[r2SCAN on r2SCAN+rVV10 geometries] fluorinated monoclinic HfO2(-111), with 18.3 F per nm², surface Hf atom (bonded to 4 O and 4 F; 2.4 Å below the adsorbate-free surface's top heavy atom) beside reacted AlMe3 (split into CH3Al (on F) and C2H6 (with no bond to the surface)), coverage 0.76 per nm² (remark: the surface is metastable, as it has a lower form; other products may be lower; less sure, as electrons probably drifted into a level that the hole pulls down): Hf Bader charge (core-hole state, incl. hole charge) = 2.22 e